compound	space group	system	theory	remark	result
m-HfO₂ (111) slab in vacuum (P21/c, 5 cation layers)	-	-1.5% equibiaxial strain, adsorbate-free	r2SCAN+rVV10	not checked against measurements	surface energy (mean of both faces, relative to the equally strained crystal) 1.68 J m⁻²; energy difference ΔE relative to the undeformed monoclinic (P21/c) bulk crystal 511.1 meV per cation; ΔE_bulk of the parent crystal at the same strain vs. the strain-free m-phase (P21/c) 17.6 meV per cation; absolute value of the vacuum-level discontinuity across the film 0.00 eV
α-cristobalite SiO₂(101) surface with 4.9 single silanol groups per nm²	-	C atom (in a molecule with no bond to the surface; bonded to H, 2 C and Hf; one of 5 alike) of intact adsorbed HfCp(NMe2)3, 0.61 nm⁻² coverage	r2SCAN+rVV10	-	bond distance R(C–H) 1.08 Å; C–C bond length 1.42 Å; bond distance R(C–Hf) 2.53 Å; z coordinate relative to the highest non-hydrogen atom of the slab without adsorbate 1.3 Å
an isolated pair of neutral C and Lu atoms	-	lowest electronic state found, head-on collision, by centre-of-mass energy	scalar-relativistic PBE0	not checked against measurements	minimum approach distance at an energy of 1 eV 1.460 Å; minimum approach distance at an energy of 3 eV 1.386 Å; minimum approach distance at an energy of 10 eV 1.234 Å; minimum approach distance at an energy of 30 eV 1.046 Å; minimum approach distance at an energy of 100 eV 0.831 Å; minimum approach distance at an energy of 300 eV 0.633 Å
amorphous In-Ga-Zn oxide (In:Ga:Zn = 2:1:3)	-	O atom (bonded to 3 In and 1 Zn; 3.14 Å from the defect) at an O vacancy holding one H (charge +1; as H on metal; the missing O was bonded to 1 In and 2 Zn; nearest metals Zn at 2.0 Å, Zn at 2.2 Å, In at 2.5 Å, Zn at 3.0 Å and In at 3.1 Å)	LAK on r2SCAN geometries	such values missed their lab check; a learned potential made the glass	¹⁷O NMR quadrupolar coupling parameter C_Q 2.37 MHz
one Na atom on free-standing monolayer 1H-WS2 with a vacancy of one W and three of its S neighbours (cut from the upper face)	-	-	HSE06+rVV10 on r2SCAN+rVV10 geometries	not checked against measurements	activation energy for passing through the sheet from above, starting from the landing site 1.66 eV; penetration barrier from below, relative to the landing site 1.66 eV
Pt4 cluster on Cu(100)	-	no reaction with the surface	GGA-PBEsol	the same calculation in r2SCAN+rVV10 missed its lab check; a larger cell may hold a lower, longer shape	energy of the heaped or upright form less the flat-lying form 1.44 eV
first intermediate in the aqueous cleavage of the Si-N bond of Si(NH2)2F-NHSiH3 (a cluster model of silicon nitride) by NH2OH (by its O)	-	3 further explicit waters, etchant at 1 mol/L, associative path; at this point: adduct	B3LYP-D4/C-PCM	-	interatomic distance r(Si-N) for the bond to the departing group 1.736 Å; Si–O bond distance (new bond) 1.947 Å; angle between the newly formed bond and the leaving-group bond 90 degrees
w-ZnO(0001) capacitor (Pd(111) electrodes, shorted, V = 0)	-	8 cation layers thick, fcc Pd strained to match the film, abrupt interfaces, single domain	PBEsol on r2SCAN+rVV10 geometries	the same calculation in r2SCAN+rVV10 missed its lab check; sensitive to spin; a band edge is near the Fermi level in r2SCAN+rVV10, so carriers may spill into the film; includes any change in the interface's bonding	Δφ_Bn on switching P from pointing toward the electrode to pointing away from it -0.15 eV
supported Pt_2 cluster on 1L SnS₂ (1T polytype)	-	energetically lowest form found, including reactive binding to the surface	HSE06+D3(BJ)//r2SCAN+rVV10	the same calculation in r2SCAN+rVV10 missed its lab check; it reacts with the surface, and a lower structure may well be missing	energy per atom to break the cluster up completely into isolated adatoms on the surface 0.07 eV; cluster binding energy per atom with respect to atoms in vacuum (> 0 if bound) 4.79 eV
3C-silicon carbide	F4̄3m	substitutional Fe on the Si site, neutral, defect concentration 1 × 10²⁰ cm⁻³	PBEsol (partly with r2SCAN force constants) + T-matrix and Boltzmann transport	the same calculation in r2SCAN missed its lab check; may not be converged in the phonon mesh; from a small supercell, whose images affect the defect strongly	k_L (T = 200 K) 417 W m⁻¹ K⁻¹; k_L (T = 400 K) 198 W m⁻¹ K⁻¹; k_L (T = 600 K) 135 W m⁻¹ K⁻¹
interstitial H in amorphous Ga-Zn oxide (Ga:Zn = 5:1)	-	174-atom sample no. 2, Fermi level at the conduction band minimum, against ½H2	HSE	a learned potential made the glass; not checked against measurements	E_form (q = +1, most stable site) -0.01 eV; defect formation energy at the lowest-energy site (q = -1, only the hydride counted for q = -1) 0.21 eV
gallium(III) nitride	-	substitutional Si on the N site, total magnetic moment 2 μB for q = +1 and 1 μB for q = 0	HSE	one charge is never the lowest (negative U); the same atoms are lower as another defect; from an extrapolated curve; such barriers missed their lab check, and real ones can be far lower	classical electron capture barrier at charge +1 from the configuration coordinate diagram 0.91 eV; classical hole capture barrier at charge 0 from the configuration coordinate diagram 0.28 eV
reaction Ru(chd)(CO)3* + O* → Ru(chd)(CO)2* + CO2* on Ru(0001)	-	chd: 1,3-cyclohexadiene	r2SCAN+rVV10//rev-vdW-DF2	the same calculation in rev-vdW-DF2 missed its lab check; only an estimate, as no saddle converged	transition-state energy relative to the separately adsorbed reactants 1.76 eV
m-HfO₂ (1̄11) slab in vacuum (P21/c, 6 cation layers)	-	unpassivated, 44 Å² cell containing 2 In_Hf and 1 oxygen vacancy, dopants in the second cation layer from the surface	r2SCAN+rVV10	not checked against measurements; the k-mesh can miss a band edge	vacuum level on the side nearer the dopants minus the valence band edge energy 6.93 eV; E_vac − E_VBM at the far surface 6.85 eV; electron affinity (EA) at the face closest to the dopants 3.84 eV; χ (surface far from the dopants) 3.77 eV; calculated band gap E_g (counting any surface states) 3.08 eV
amorphous InGaZnO4 of low density (5.53 g/cm³)	-	O atom (bonded to 2 In, 1 Ga and 1 Zn at 1.83 to 2.59 Å), defect-free, quenched sample 7	r2SCAN with semicore states	such values missed their lab check; a learned potential made the glass; the sign means little, as η is near 1	¹⁷O NMR quadrupolar coupling parameter C_Q -4.03 MHz
gaseous AsH2Br	-	name: bromoarsine	ωB97X-D3(BJ)	-	harmonic frequency 1 of 6 (lowest to highest) 313 cm-1; harmonic frequency 2 of 6 (lowest to highest) 738 cm-1; harmonic frequency 3 of 6 (lowest to highest) 754 cm-1; harmonic frequency 4 of 6 (lowest to highest) 1022 cm-1; harmonic frequency 5 of 6 (lowest to highest) 2254 cm-1; harmonic frequency 6 of 6 (lowest to highest) 2262 cm-1